Computed values

Zr3SiO8 (I-42m); HSE06 hybrid DFT; computed widest gap near the Fermi level 5.698 eV; computed gap between filled and empty levels 5.698 eV